Computed values

BaCrSe2 (space group Cmcm) | DFT-r2SCAN | density ρ: 4.99 g/cm3 | energy of cohesion: 4.17 eV atom⁻¹
ordered Ga0.5Al0.5Br2 (space group Pnna, #52) | r2SCAN+D4 | density ρ: 3.66 g/cm3 | decomposition energy (negative if stable): -6 meV per atom